Simulation summary

With PBEsol+D3, we obtain for Ge substituting for As (site 3 of 4) in Ga4Al3As4Sb3 (P1) (1 in 8) (remark: doubtful: it includes the strain energy of another functional's geometry) a substitution energy of 1.03 eV.
With hybrid DFT (HSE06), we obtain for a hafnium dopant on a tantalum site (8-fold site) in hexagonal Ta$_4$Al$_3$ (P6/mmm, no. 191) (1 out of 16) a substitution energy of 0.02 eV.
Calculations on P substituting for N in Zr6N (C2/m) (1 in 4) with hybrid DFT (HSE06) yield a substitution energy of 1.82 eV.
With DFT (PBEsol), we obtain for a gallium dopant on a cobalt site (next to 6 Co, 2 Ni and 4 Pd) in orthorhombic Co$_3$PdNi$_4$ (Pmm2, no. 25) (1 out of 12) a substitution energy of -1.00 eV.